Simulation summary

compound  symmetry  theory  result
CdMg2O3  P42/mmc  PET-MAD-S 1.6 (machine-learned potential)  mean atomic volume 16 Å^3/atom
ScSb3Se4Te2  Cm  MACE-MPA-0+D3(BJ) (machine-learned potential)  bulk modulus B_0 25 GPa